crystal  system  functional  In–N(amine) distance [Å]
aqueous [In(C2H8N2)3]³⁺  octahedral, singlet, ligand bound by 6 amine N; ligand, in any protonation state: ethylenediamine  B3LYP-D4/C-PCM with no outer waters  2.296